With r²SCAN+rVV10, we obtain for Y2CoS5 (Pnnm, No. 58) a mass density of 4.44 g/cm³, an atomization energy per atom of 5.23 eV per atom and a density of states at the Fermi level of 0.067 per eV per atom.
Calculations on BiFeSiO5 (C2/c, No. 15) with DFT-HSE06 yield a largest atom-resolved magnetic moment of 3.93 Bohr magnetons, a magnetisation μ0M of 0.00 T and an E(lowest non-FM order) − E(FM) of -98 meV per magnetic atom.
With DFT-r2SCAN, we obtain for NiTi7N8 (P2_1/m, No. 11) an incompressibility of 264 GPa.
Calculations on Hf2GeO6 (P2_1/c, No. 14) with DFT-r2SCAN yield a mass density of 9.12 g/cm³, an E_compound − E_competing phases of 19 meV/atom and an atomization energy per atom of 6.87 eV per atom.
Calculations on K2VO(SeO4)2 (Cc, No. 9) with r²SCAN+U+rVV10 (remark: the magnetic order is undecided) yield a total magnetic moment per atom of 0.00 μB per atom.
With DFT-r2SCAN, we obtain for MnP-type PdSi (Pnma) a formation energy per atom of -0.51 eV per atom. In experiments on it, the formation enthalpy is -57.7 kJ/mol (298 K).
Calculations on Cs2SiSb2 (Ibam, No. 72) with diffusion Monte Carlo on cohesion (with LDA's fixed nodes) yield a cohesive energy E_coh from diffusion quantum Monte Carlo of 2.71 eV per atom.
Calculations on Al2GeSiTe6 (P-1, No. 2) with r²SCAN+rVV10 yield a mass density of 5.23 g/cm³, an E_compound − E_competing phases of -3 meV/atom and an atomization energy per atom of 3.45 eV per atom.
With r²SCAN+U, we obtain for Co2GeO5 (P2_1/c, No. 14) a mass density of 6.37 g/cm³ and an E_compound − E_competing phases of 53 meV/atom.
With DFT-r2SCAN, we obtain for Y2Mg2RuIr4Zn3 (Pm) a volume per atom of 16.8 Å3/atom.
Calculations on AuNbSbTe4 (Cmc2_1, No. 36) with r²SCAN+rVV10 yield a volume per atom of 29.9 Å3/atom.
With DFT-r2SCAN, we obtain for MgInSiN3 (C2221) a formation energy per atom of -0.87 eV per atom.